First-principles data

(001) orthorhombic La₃GeS₂ surface in Immm, slab thickness = 6.3 Å by GGA-PBEsol → calculated band gap 0.00 eV
Sc3InO2 in Pmmn, neutral O vacancy, 24-atom cell by HISS+SOC → density of states within about 0.4 eV of the Fermi level 0.281 states/eV per atom
trigonal K₃H₂F in P3̄m1 by HISS → shear modulus (Hill average) 13.58 GPa, Young's modulus (Hill average) 33.14 GPa, elastic constant C11 37.43 GPa, elastic constant C12 10.19 GPa, elastic constant C13 11.65 GPa, elastic constant C33 35.69 GPa
(110) monoclinic Y₆AsN₂S₂ surface in C2/m, slab thickness = 10.6 Å by GGA-PBEsol → work function 2.76 eV
L12 AgCu3 in Pm-3m, (111) surface, 4.3 Å film by r²SCAN → mean distance to the nearest neighbour 2.532 Å, distance between the film's outermost nuclei 2.590 Å, shortest distance between two atoms 2.491 Å
Sr2PtH6 in Cmce, (110) surface, 10.2 Å film by N12-SX → ionization potential 4.24 eV
(100) tetragonal BaLa₂O₂ surface in I4/mmm, slab thickness = 8.3 Å by GGA-PBEsol → surface energy 0.57 J/m²
triclinic InGa₃S₆ in P1 by r²SCAN → mean electron effective mass 0.26 electron masses
ScSe₂, two-dimensional (2D) nanosheet by HISS → electron affinity 4.05 eV
orthorhombic Sr₂Pt₄Ga₃As in C222 by SOGGA (remark: doubtful: the cells may differ in a second way, such as a distortion that only some of them made, so their differences needn't come from the stated change) → density of states within about 0.4 eV of the Fermi level 0.405 states/eV per atom
K2TlCl3 in Immm, neutral K-on-Tl antisite, 30-atom cell by GW (G0W0@r²SCAN) → calculated widest gap near the Fermi level 6.544 eV, calculated gap between filled and empty levels 6.544 eV
MnPd6In in P4/mmm, neutral Pd-on-In antisite, 32-atom cell by MGGAC → density of states within about 0.4 eV of the Fermi level 0.777 states/eV per atom, spin polarisation near the Fermi level -17.82 %, net spin moment of the cell 21.17 μB, largest spin moment on one atom 4.222 μB
(101) tetragonal Sr₃Co₂O₄Cl₂ surface in I4/mmm, slab thickness = 11.4 Å by HSE (remark: doubtful: the run may have ended in a false, metastable or unconverged electronic or spin state) → largest spin moment on one atom 2.583 μB
monoclinic Pb₄Cd₂TeSe₅ in C2 by r²SCAN → formation energy -0.62 eV per atom
monoclinic Ga₈Te₅Se₂S in Pm by HSE06+D3(BJ) → calculated band gap 1.19 eV
monoclinic ScClI₂ in C2/m by GLLB-SC (remark: doubtful) → mean electron effective mass 2.09 electron masses